Crystal; Case; Functional; Remark; Result
amorphous InGaZnO4 of low density (4.75 g/cm³); Ga atom (bonded to 4 O at 1.82 to 1.87 Å), defect-free, quenched sample 4; LAK on r²SCAN geometries; "such values missed their lab check; a learned potential made the glass"; quadrupole interaction constant C_Q of the ⁷¹Ga nucleus 10.3 MHz
amorphous Ga-Zn-O with Ga:Zn = 1:5; "Ga atom (bonded to 4 O; 3.80 Å from the defect) at an O vacancy (charge +2; the missing O was bonded to 4 Zn; nearest metals Zn at 2.4 Å, Zn at 2.5 Å, Zn at 2.5 Å, Zn at 2.7 Å and Zn at 3.6 Å)"; r²SCAN; "such values missed their lab check; a learned potential made the glass"; "quadrupole interaction constant C_Q of the ⁷¹Ga nucleus 30.0 MHz; quadrupolar asymmetry parameter ηQ 0.64"
a-In–Ga–Zn–O with cation ratio In:Ga:Zn = 1:3:2; Ga atom (bonded to 5 O at 1.83 to 2.18 Å), melt-quench model no. 3, without defects; HSE06 on r²SCAN geometries; "such values missed their lab check; a learned potential made the glass"; quadrupole interaction constant C_Q of the ⁷¹Ga nucleus 25.3 MHz
amorphous In-Ga-Zn oxide (In:Ga:Zn = 1:3:6); "Ga atom (bonded to 4 O; 3.85 Å from the defect) at an O vacancy (charge +2; the missing O was bonded to 1 Ga and 3 Zn; nearest metals Zn at 2.2 Å, Ga at 2.5 Å, Zn at 2.6 Å, Zn at 2.7 Å and Zn at 3.4 Å)"; LAK on r²SCAN geometries; "such values missed their lab check; a learned potential made the glass"; quadrupole interaction constant C_Q of the ⁷¹Ga nucleus 11.3 MHz
amorphous In-Ga-O with In:Ga = 1:1; "Ga atom (bonded to 4 O; to 5 O without the defect; 2.32 Å from the defect) at an O vacancy (charge +2; the missing O was bonded to 1 In and 3 Ga; nearest metals In at 2.0 Å, Ga at 2.3 Å, Ga at 2.5 Å, Ga at 2.6 Å and Ga at 2.9 Å)"; r²SCAN; "such values missed their lab check; a learned potential made the glass"; "quadrupole interaction constant C_Q of the ⁷¹Ga nucleus -11.4 MHz; quadrupolar asymmetry parameter ηQ 0.60"
Ga2O3 with an amorphous structure; "Ga atom (bonded to 6 O; to 5 O without the defect; 3.71 Å from the defect) at an O vacancy (charge 0; the missing O was bonded to 3 Ga; nearest metals Ga at 1.4 Å, Ga at 1.5 Å, Ga at 2.3 Å, Ga at 3.2 Å and Ga at 3.6 Å)"; HSE06 on r²SCAN geometries; "such values missed their lab check; a learned potential made the glass"; quadrupole interaction constant C_Q of the ⁷¹Ga nucleus 17.9 MHz
amorphous In-Ga-O with In:Ga = 3:1; "Ga atom (bonded to 4 O; 3.91 Å from the defect) at an O vacancy holding one H (charge +1; as H on metal; the missing O was bonded to 1 In and 2 Ga; nearest metals Ga at 2.1 Å, In at 2.3 Å, Ga at 2.7 Å, Ga at 3.3 Å and In at 3.5 Å)"; HSE06 on r²SCAN geometries; "such values missed their lab check; a learned potential made the glass"; quadrupole interaction constant C_Q of the ⁷¹Ga nucleus 33.3 MHz
a-In–Ga–Zn–O with cation ratio In:Ga:Zn = 3:1:2; "Ga atom (bonded to 4 O; 3.71 Å from the defect) at an O vacancy holding one H (charge +1; as H on metal; the missing O was bonded to 3 In; nearest metals In at 2.0 Å, In at 2.3 Å, In at 2.5 Å, Zn at 3.6 Å and In at 3.7 Å)"; HSE06 on r²SCAN geometries; "such values missed their lab check; a learned potential made the glass"; quadrupole interaction constant C_Q of the ⁷¹Ga nucleus 11.9 MHz
amorphous In-Ga-O with In:Ga = 1:5; "Ga atom (neighbours O at 1.96, 2.02, 2.04, 2.06 and 2.23 Å; H at 1.61 Å; nearest metal Ga at 2.99 Å; 1.61 Å from the defect) at interstitial H (charge -1; as H on metal; nearest metals Ga at 1.6 Å, Ga at 2.6 Å, Ga at 3.1 Å, Ga at 3.2 Å and Ga at 3.3 Å)"; LAK on r²SCAN geometries; "such values missed their lab check; a learned potential made the glass; usually not the lowest form at this charge"; "quadrupole interaction constant C_Q of the ⁷¹Ga nucleus -14.7 MHz; quadrupolar asymmetry parameter ηQ 0.26"